Calculated properties

We ran DFT (PBEsol) on a (001) slab of orthorhombic Nb$_3$Ru [Cmcm, orthorhombic] (6.8 Å thick) and found that its D(E) averaged from about 0.2 eV below to about 0.2 eV above E$_F$ is 1.006 states/eV per atom. We ran HSE12 on orthorhombic CaNi$_2$Ga$_2$ [Fmmm, orthorhombic] and found that its D(E) averaged from about 0.4 eV below to about 0.4 eV above E$_F$ is 0.349 states/eV per atom. When the (110) surface of K2NaRhF6 [Fm-3m] (11.8 Å film) is calculated with PET-OMat-S+D3(BJ) (machine-learned potential), the surface energy per unit area is 0.63 J/m^2. When ReSTe [P-1] is calculated with PET-MAD-S 1.6+D3(BJ) (machine-learned potential), the E$_{form}$ is -0.43 eV atom⁻¹.